First-principles data

Crystal, Space group, Case, Functional, Remark, ⁶⁹Ga isotropic hyperfine coupling [MHz], Anisotropic part (A∥ − a_iso)/2 of the ⁶⁹Ga hyperfine interaction [MHz]
beta-Ga2O3, -, "oxygen interstitial, charge +1, spin 1/2, about C1 symmetry, nucleus: Ga with 4 O at 1.79 to 2.05 Å, 2.39 Å from the atom with the most spin", r²SCAN on HSE06 geometries, the isotropic part lacks core polarization; in a test radical the isotropic part was over 25% off the all-electron value, -7.02, 1.09
GaN, -, "substitutional chromium on the gallium site, charge +1, spin 1, about C3v symmetry, nucleus: Ga with 4 N at 1.94 to 1.99 Å, 3.2 Å from the atom with the most spin, mean of 3 alike", PBEsol on HSE06 geometries, the isotropic part lacks core polarization, 27.7, 1.74
GaAs, -, "vacancy on the gallium sublattice, charge 0, spin 3/2, about C3v symmetry, nucleus: Ga with 4 As at 2.45 to 2.47 Å, 4.63 Å from the atom with the most spin, mean of 6 alike", DD-PBE0 on HSE06 geometries, the isotropic part lacks core polarization, -6.40, 2.42
InGaZnO4, P2/m, "tin–vacancy defect pair (Sn_In–V_Zn), Ga and Zn ordered in rows, charge 0, spin 1/2, on the In site with 6 O at a mean 2.19 Å, about C1 symmetry, nucleus: Ga with 5 O at 1.86 to 2.17 Å, 1.89 Å from the atom with the most spin", r²SCAN on HSE06 geometries, this charge is never the stable one; the isotropic part lacks core polarization; in a test radical the isotropic part was over 25% off the all-electron value, -100, -1.20